First-principles data

When O_i (q = 0) in MgScNi (space group P4/mmm, no. 123) (24-atom simulation cell, with respect to the elemental phases) is calculated with DFT (r2SCAN), the formation energy is -4.40 eV.